{"compound": "La4Sn2Sb", "space_group": "I-42d, #122", "method": "r2SCAN", "enthalpy of formation [eV per atom]": -1.06}
{"compound": "BaSr2Zn4", "space_group": "Immm, #71", "method": "r2SCAN", "mass density [g/cm³]": 4.52, "E_compound − E_competing phases [meV per atom]": 24, "cohesive energy of the solid [eV per atom]": 1.84, "N(EF) [per eV per atom]": 0.83}
{"compound": "Sc3TlB", "space_group": "Pm-3m, #221", "method": "the Boltzmann equation for a metal (r2SCAN, scaled by Ziman's formula, with PBEsol's spin-orbit correction)", "resistivity due to phonon scattering at 77 K, calculated with Ziman's formula [micro-ohm cm]": 14.70}
{"compound": "AgCuZnSnTe4", "space_group": "I-4, #82", "method": "Boltzmann equation in the hybrid HSE06", "remark": "k-mesh untested", "κL,max/κL,min at 300 K (HSE06, BTE)": 1.28, "κL along the lowest-κ direction at 300 K (HSE06, BTE) [W/(m K)]": 2.91, "orientation-averaged phonon thermal conductivity at 300 K calculated with the HSE06 hybrid functional [W/(m K)]": 3.45}
{"compound": "barium hexatitanate", "space_group": "C2/m, #12", "method": "r2SCANh", "ε(0)": 38.3}
{"compound": "YPb2", "space_group": "Cmcm, #63", "method": "r2SCAN", "mass density [g/cm³]": 9.77, "E_compound − E_competing phases [meV per atom]": -11, "cohesive energy of the solid [eV per atom]": 3.76, "N(EF) [per eV per atom]": 0.45}
{"compound": "Ba3Ga2Al3", "space_group": "P6_3/mmc, #194", "method": "r2SCAN with the coupling to phonons", "electronic specific heat coefficient γ calculated with r2SCAN [mJ/(mol K²)]": 14.84}
{"compound": "Cd5OSe4", "space_group": "I-4m2, #119", "method": "r2SCAN", "enthalpy of formation [eV per atom]": -0.80}
{"compound": "MgGa2Te4 (103) surface", "space_group": "I-4, #82", "method": "r2SCAN", "γ_surf [J/m²]": 0.40}
{"compound": "ordered Mg0.5Hg0.5Te", "space_group": "I-42d, #122", "system": "temperature: 300, mass of: Mg, mass: 200.6", "method": "Boltzmann equation in r2SCAN+rVV10, with Mg's mass set to 200.6", "share of κ_lat due to interband phonon tunnelling at 300 K (r2SCAN, Boltzmann equation, mass substitution on one element) [%]": 9.00, "Γ_4ph/Γ_total of heat-carrying phonons at 300 K (r2SCAN, BTE, mass of one element changed) [%]": 39.0, "phonon MFP at 50% κL accumulation at 300 K from the r2SCAN BTE with the atomic mass of one element modified [nm]": 21.7, "r2SCAN phonon thermal conductivity in the a direction at 300 K from Boltzmann transport theory with one element's mass artificially altered [W/(m K)]": 0.91, "κL along b at 300 K (r2SCAN, phonon BTE, modified mass for one element) [W/(m K)]": 0.91, "lattice thermal conductivity along the c axis at 300 K (BTE, r2SCAN, one element's mass modified) [W/(m K)]": 0.96}
{"compound": "ordered Cd0.75Zn0.25Se", "space_group": "P-43m, #215", "method": "Meep, on r2SCAN+rVV10 with the gap of HSE06", "metalens zone efficiency at 532 nm [%]": 28.8}
{"compound": "YbMg2Bi2", "space_group": "P-3m1, #164", "system": "temperature: 300", "method": "Boltzmann equation in PBEsol", "mean frequency-normalised phonon broadening at 300 K from Boltzmann transport with the PBEsol functional [%]": 1.30, "fraction of lattice thermal conductivity due to wave-like tunneling at 300 K from the Boltzmann transport equation with PBEsol [%]": 1.97}
{"compound": "GdRuPO", "space_group": "P4/nmm, #129", "method": "r2SCAN", "magnetic moment per atom [Bohr magnetons per atom]": 0.00}
{"compound": "barium iodate", "space_group": "C2/c, #15", "method": "r2SCAN", "magnetic moment per atom [Bohr magnetons per atom]": 0.00}
{"compound": "ordered BaHf0.75Ti0.25O3", "space_group": "P4/mmm, #123", "method": "G₀W₀@r2SCAN, with spin-orbit coupling where it matters, averaged at 300 K, over all directions", "average effective mass of holes in one-shot GW [m0]": 1.77}
{"compound": "Sr7In3N2 (110) surface", "space_group": "Cmmm, #65", "method": "PBEsol", "work function Φ [eV]": 2.80}
{"compound": "Li2NiSiO4", "space_group": "Pmn21", "method": "r2SCAN+U, for one domain at 0 K", "unsigned longitudinal piezoelectric modulus d in the c direction [pC/N]": 10.7}
{"compound": "monoclinic gadolinia", "space_group": "C2/m, #12", "method": "r2SCAN, with HSE06's ε∞", "max. Gamma-point phonon frequency (incl. LO/TO splitting) [cm^-1]": 616, "Δn(0)": 1.26}
{"compound": "kesterite CZGS", "method": "r2SCAN", "average volume per atom [Å³/atom]": 18.5}
{"compound": "Mg2ZnTe3", "space_group": "Cc, #9", "method": "r2SCAN", "maximum directional lattice thermal conductivity at 300 K from the Boltzmann transport equation with r2SCAN [W/(m K)]": 11.41}
{"compound": "ZnTiN2", "space_group": "Pna21", "method": "r2SCAN", "mass density [g/cm³]": 4.90, "E_compound − E_competing phases [meV per atom]": -57, "cohesive energy of the solid [eV per atom]": 4.99}
{"compound": "wurtzite-stannite copper cadmium germanium sulfide", "system": "temperature: 300, mass of: Cu, mass: 107.9", "method": "Boltzmann equation in r2SCAN, with Cu's mass set to 107.9", "share of κ_lat due to interband phonon tunnelling at 300 K (r2SCAN, Boltzmann equation, mass substitution on one element) [%]": 3.41, "Γ_4ph/Γ_total of heat-carrying phonons at 300 K (r2SCAN, BTE, mass of one element changed) [%]": 14.5, "phonon MFP at 50% κL accumulation at 300 K from the r2SCAN BTE with the atomic mass of one element modified [nm]": 121.2, "r2SCAN phonon thermal conductivity in the a direction at 300 K from Boltzmann transport theory with one element's mass artificially altered [W/(m K)]": 3.66, "κL along b at 300 K (r2SCAN, phonon BTE, modified mass for one element) [W/(m K)]": 2.92, "lattice thermal conductivity along the c axis at 300 K (BTE, r2SCAN, one element's mass modified) [W/(m K)]": 3.60}
{"compound": "AgTe2", "space_group": "Pa-3, #205", "method": "HSE06", "theoretical band-gap energy [eV]": 0.00}
{"compound": "ordered InSb0.25As0.75", "space_group": "P-43m, #215", "method": "r2SCAN+rVV10", "remark": "only rough, in a semimetal", "plasma frequency anisotropy ωp,mid/ωp,max along the principal axes": 1}